NiAl (CsCl prototype), Σ5 (210)[001] symmetric tilt GB, Mn on Al site, most stable site, one solute atom per 0.73 nm² by r2SCAN meta-GGA -> shortest Mn-Ni distance from the solute 2.49 Å, shortest Mn-Al distance from the solute 2.85 Å, Bader charge of the Mn solute 0.57 e, Hirshfeld magnetic moment of the Mn solute 3.74 μB, Voronoi volume of the Mn solute 14.0 Å³